Calculated properties

Crystal  Case  Theory  Remark  Result
clean (110) surface of tungsten  reaction [C4H10Si]H* + HfCl4 → [C4H10Si]HfCl3* + HCl at a full inhibitor layer of butylsilane (bound by SiH3(nBu) → SiC4H11* + ½ H2; 4.7 per nm²), less one molecule per cell,, in-plane cell area 1.48 nm²  rev-vdW-DF2//r2SCAN+rVV10  not checked against measurements; the reference layer relaxed to a lower form; the top may be a constrained point on the way into the layer  transition-state level, with the zero of energy at the separated reactants -0.03 eV
bare Cu(111)  reaction SiH3(NSi2H6) → SiH3* + NSi2H6* at a full inhibitor layer of aniline (bound by aniline → C6H6N* + ½ H2; 5.4 per nm²), 1.48 nm² cell  rev-vdW-DF2//r2SCAN+rVV10  not checked against measurements; the top may be a constrained point on the way into the layer  transition-state level, with the zero of energy at the separated reactants 4.91 eV; ΔETS, inhibited minus uninhibited surface, each at its best site 4.65 eV
amorphous HfO2 film surface with an areal OH density of 6.7/nm²  reaction O-H* + ZrCl4 → O-ZrCl3* + HCl at a full inhibitor layer of aniline (bound by aniline + OH* → C6H6N* + H2O; 4.2 per nm²), less one molecule per cell,, in-plane cell area 1.19 nm²  r2SCAN+rVV10  not checked against measurements; one patch of a glass that a learned potential made  transition-state level, with the zero of energy at the separated reactants -0.46 eV; activation barrier from the adsorbed state 1.24 eV; ΔETS, inhibited minus uninhibited surface, each at its best site 1.22 eV; energy change of reaction from isolated reactants to adsorbed products -0.68 eV; overall energy change of reaction from isolated reactants to isolated products -0.96 eV
bare TiN(100) slab  reaction [C8H18O3P]* + Mo(CO)6 → [C8H18O3P]Mo(CO)5* + CO at a full inhibitor layer of octylphosphonic acid (bound by OctPO3H2 → PC8H18O3* + ½ H2; 5.0 per nm²), less one molecule per cell,, in-plane cell area 1.78 nm²  optB88-vdW//r2SCAN+rVV10  not checked against measurements; from a constrained structure, not a true saddle  transition-state level, with the zero of energy at the separated reactants 3.02 eV; activation barrier from the adsorbed state 3.71 eV